* WMo3Se4S4 (space group Cm, no. 8): MACE-MPA-0+D3(BJ) (machine-learned potential) average volume per atom 19.1 Å³/atom
* hexagonal lanthanum trichloride: PBEsol second-order elastic constant C44 26.58 GPa, Poisson's ratio νH in the Hill approximation 0.278, longitudinal wave speed cL in a polycrystal 3.949 km s⁻¹, transverse wave speed cT in a polycrystalline solid 2.192 km s⁻¹, elastic Debye temperature θD 246.1 K; vs experiment: Debye temperature = 145 K (calorimetric)
* Ba3Gd4O9 (space group R3): HISS computed widest band gap in the vicinity of the Fermi level 5.132 eV, computed energy gap between occupied and unoccupied states 5.132 eV, largest atomic spin magnetic moment 6.915 Bohr magnetons
* Sr2LuNbO6 (space group P21/c), neutral Lu vacancy, 40-atom cell: DD-RSH-CAM computed energy gap between occupied and unoccupied states 2.326 eV, total spin magnetic moment of the cell 3 Bohr magnetons, largest atomic spin magnetic moment 0.648 Bohr magnetons
* InGa5P6 (space group P2), neutral In-on-Ga antisite (site 1 of 3), 24-atom cell, from the pure elements: r2SCAN formation enthalpy 0.52 eV
* W2Mo2S5Te3 (space group P3m1), Sc substituting for W (next to 6 S), 1 in 6: rVV10 (remark: doubtful) total spin magnetic moment of the cell 0.212 Bohr magnetons, largest atomic spin magnetic moment 0.036 Bohr magnetons
* hafnium titanium molybdenum nitride (HfTiMo2N4) (space group C2/m, no. 12): PBEsol density of states within about 0.2 eV of the Fermi energy 0.339 states/eV per atom, isotropic shear modulus μ (Hill approximation) 197.8 GPa, Young's modulus (Voigt–Reuss–Hill average) 490.5 GPa, Poisson's ratio νH in the Hill approximation 0.240, longitudinal wave speed cL in a polycrystal 7.729 km s⁻¹, transverse wave speed cT in a polycrystalline solid 4.521 km s⁻¹
* K2Pd3Te4 (space group Fmmm), (110) surface, 11.4 Å film: r2SCAN average nearest-neighbor distance 2.799 Å, slab thickness d between the centres of the outermost atoms 9.559 Å, minimum interatomic distance 2.509 Å
* AlB2P2As(100) slab (space group C2, no. 5), 10.3 Å film: LDA valence band maximum below the vacuum level 4.97 eV
* Ga5AlSi6P6 (space group Cm, no. 8): PBEsol bulk elastic modulus 87 GPa
* zirconium copper arsenide (Zr4CuAs) (space group P4/mcc, no. 124), Pd_Cu, 1 in 4: HISS density of states within about 0.4 eV of the Fermi energy 0.624 states/eV per atom
* VGeSb, (100) surface slab, about 7 Å thick (on the ordered crystal's own axes), with Ti for the outermost V: HSE06 density of states within about 0.2 eV of the Fermi energy 0.470 states/eV per atom